DFT results

At the r2SCAN+rVV10 level, an MFM capacitor at 0 V (ferroelectric: Pca21 Hf0.5Zr0.5O2 (111), both electrodes: Pt (111)) (6 cation planes thick, ordered alloy, fcc Pt strained to fit the film, abrupt single-domain model, polarization counted from cubic fluorite, with 1/2 O removed and 1/2 N added for each outermost cation at its top interface, polarized away from the top interface, at the interface that the polarization points toward) (remark: not checked against measurements) shows an interfacial Zr–Pt contact density (Zr in the film, Pt in the electrode) of 15.5 per nm², a minimum Zr(film)–Pt(electrode) interatomic distance d_min of 2.84 Å and a mean separation of film Zr and electrode Pt atoms in contact across the interface of 3.30 Å.